First-principles data

At the r2SCAN level, interstitial O at the metastable form of the coincidence interface of Si-terminated NiSi2(111) with O-terminated α-quartz SiO2(0001) (most stable interstitial site, one solute atom per 0.88 nm², matched at 7:4 surface cells, rotated by 19.1°, SiO2 strained by 2.4% and 2.4%) (remark: not checked against measurements; an idealized interface, with no sites tried inside the SiO2; the partner has distorted; the clean interface may be only metastable) shows a solute segregation energy from a bulk interstitial position in NiSi₂ (negative for binding) of -3.38 eV. According to PBEsol ΔSCF on r²SCAN+rVV10 geometries, an N atom (bonded to 2 H and C, and to Ti of the surface) of intact adsorbed aniline on pristine TiN(100) (coverage 0.86 per nm²) (remark: not checked against measurements) has a core-level N 1s binding-energy shift (relative to N bonded to 2 H and C in gaseous aniline, after adding the adsorbate-free surface's work function) of -1.28 eV. According to HSE06 on r²SCAN geometries, an H atom (of a hydroxyl; nearest O at 0.969 and 2.08 Å; its O has Zn at 1.97 Å (which has 5 O), Zn at 2.03 Å (5 O), Zn at 2.10 Å (5 O)) at interstitial H (charge +1; as a hydroxyl; nearest metals Zn at 2.4 Å, Zn at 2.5 Å, Zn at 2.6 Å, Zn at 2.6 Å and Zn at 2.7 Å) in amorphous oxide of In and Zn in the atomic ratio 1:5 (remark: such values missed their lab check, which had only other elements; a learned potential made the glass; includes a lasting rearrangement of the glass) has a C_Q (e²qQ/h) of ²H of 0.283 MHz and a quadrupolar asymmetry parameter ηQ of 0.03. According to rev-vdW-DF2, the decomposition of chemisorbed or physisorbed AlH(CH₃)Cl to surface-bound Al(CH₃)Cl and H on Al/Sc-terminated Al₃Sc(111) has a d(Al–H) at the transition state for the bond being cleaved of 2.03 angstrom, a ν‡ (magnitude of the imaginary frequency, fixed slab) of 42 1/cm, a Bader charge on the adsorbate in the transition state (net) of -1.05 e and a zero-point vibrational energy correction to the forward reaction barrier of -0.04 eV. At the HSE06//r²SCAN+rVV10 level, the removal of one surface atom as GeCl(g) on Cl-terminated Si₀.₅Ge₀.₅(100)-(2×1) (one Cl per dimer atom) after adsorption of 19.6 O atoms/nm² (1.23 nm² cell) (remark: not checked against measurements; a rebuilt layer, which a real surface needn't reach; an upper bound; its electronic state is in doubt; one random arrangement of the alloy) shows a lowest removal energy found among the sites, with any ligands supplied by the surface of 5.21 eV. At the HSE06 level, w-AlN:(Zn,O) with Zn substituting 4.17% of cations and O substituting 4.17% of anions (stress-free, one quasi-random Al46Zn2N46O2 cell) shows an open-circuit longitudinal sound velocity along the c axis of 10.87 km s⁻¹. According to RPBE//r²SCAN+rVV10, an inhibitor layer of ethanol (bound by EtOH → C2H5O* + H*) on pristine C54-TiSi₂(001) (1.57 nm² cell) (remark: r2SCAN+rVV10 missed its lab check on layers' densities and losses; the slab has a lower form) has a ΔE_rxn per added molecule, 3.8 → 4.5 nm⁻² of -0.30 eV, a ΔE_rxn per added molecule, 4.5 → 5.1 nm⁻² of 0.19 eV and a ΔE_rxn per added molecule, 5.1 → 5.7 nm⁻² of 0.92 eV. At the r2SCAN level, an O atom (neighbours Ga at 1.88 Å (which has 5 O), In at 2.15 Å (6 O), In at 2.18 Å (5 O); 3.52 Å from the defect) at interstitial H (charge -1; as H on metal; nearest metals Zn at 1.8 Å, In at 1.9 Å, Zn at 2.5 Å, In at 2.7 Å and Ga at 3.3 Å) in amorphous 3:1:2 indium-gallium-zinc oxide (remark: such values missed their lab check; a learned potential made the glass; usually not the lowest form at this charge; includes a lasting rearrangement of the glass) shows a C_Q (e²qQ/h) of ¹⁷O of 4.40 MHz and a quadrupolar asymmetry parameter ηQ of 0.77.